r2SCAN meta-GGA gives L12 ScIn3(110) a surface energy of 0.76 J/m2. r2SCAN meta-GGA predicts that Au2WO4 (P-1) has a shear modulus of 20 GPa and a Young's modulus of 55 GPa. band alignment (HSE06, as a correction to r2SCAN) predicts that LuTiO3Br(001) (C2/m) (atoms: as cut, against: SiC) has a barrier for electrons from cubic SiC by HSE06 of 0.98 eV, a barrier for holes from cubic SiC by HSE06 of 1.03 eV and a limiting barrier from cubic SiC by HSE06 of 0.98 eV. r2SCAN meta-GGA gives Sc6GeTe5 (C2/m) a shear modulus of 38 GPa and a Young's modulus of 95 GPa. r2SCAN meta-GGA predicts that Ra3Ru2O7 (I4/mmm) has a formation energy of -2.07 eV/atom. r2SCAN meta-GGA gives O as a dilute alloying solute in Zr2V2C3 (C2/m) a heat of solution of O on C's site of -4.84 eV, a heat of solution of O on C's site at saturation of 0.94 eV and a change of volume by one atom of O on C's site of -1.7 Å³. r2SCAN, of the electrons alone, at long wavelengths gives Sr2Al2O5 (Ima2) a refractive index of 1.813 and a birefringence of 0.022. a search for surface states (r2SCAN) predicts that Ba8Zr3Sb4O24 (P-3m1) has a computed part of the gap that surface states fill of 0.26 eV, a computed reach of filled surface states into the gap of 0.25 eV and a computed reach of empty surface states into the gap of 0.01 eV. r2SCAN meta-GGA gives Sr3CuGa2 (C2/c) a bulk modulus of 32 GPa. DD-RSH-CAM with spin-orbit coupling predicts that chalcopyrite MgSnP2 has a computed band gap of 2.25 eV. a learned potential, on slabs that it relaxed and DFT didn't gives Al2IrO6 (P321) a mean surface energy of the equilibrium shape, from slabs that a learned potential relaxed and DFT didn't of 1.428 J/m², a share of the equilibrium shape on its main form of face, from slabs that a learned potential relaxed and DFT didn't of 34 %, a flatness of the equilibrium shape, from slabs that a learned potential relaxed and DFT didn't of 1.4, an elongation of the equilibrium shape, from slabs that a learned potential relaxed and DFT didn't of 1 and a sphericity of the equilibrium shape, from slabs that a learned potential relaxed and DFT didn't of 0.94. r2SCAN meta-GGA predicts that the (10-10) surface of Zr2Fe3Al (P63/mmc) has a work function of 3.78 eV. r2SCAN meta-GGA gives Mg2CdZn2S5 (I-4m2) a shear modulus of 24 GPa and a Young's modulus of 65 GPa. r2SCAN meta-GGA predicts that W6Fe6C (Fd-3m) has a bulk modulus of 264 GPa. the study of a defect (r2SCAN, against HSE06's band edges) gives copper replacing aluminum (CuAl) in BaAlBO4 (Cm) a defect's formation energy in mid-gap, under the growth that favours it of 1.11 eV. rev-vdW-DF2 predicts that 2H-WS2 (P63/mmc) has a computed least direct gap of 1.79 eV. In the lab, WS2 (P63/mmc) shows a smallest direct gap of 2.0 eV (300 K, A exciton transition energy, exciton binding not added).